Task: estimate the DFT (PBEsol) result for KAsGeO [R3m, rhombohedral].
Answer: me* 0.36 m0